DFT results

crystal & space group & case & theory & calculated band-gap energy [eV] \\
\hline
rhombohedral Cd2Zn3STe4 & #160 & - & HSE06 & 1.06 \\
monoclinic Sc5Ru & #12 & - & HSE06 & 0.00 \\
MnZn2CoSe4 & P-42m & +1.5% uniaxial strain along [001], other dimensions held & HSE06 & 1.92 \\
Ba2CN2BrI & Cm & at 3 GPa & HSE06 & 4.96 \\